First-principles data

| Compound | Symmetry | Functional | E$_f$ [eV atom⁻¹] |
|---|---|---|---|
| CsCuBr3 | P63/mmc | DFT (PBE) | -1.0 |
| CuInSi | I4mm, #107 | rev-vdW-DF2 | 0.3 |
| CCrHfN | P3m1, #156 | DFT (PBEsol) | -0.5 |
| GaIn$_3$Se$_3$Te | P3m1, #156 | PET-OMat-S+D3(BJ) (machine-learned potential) | -0.4 |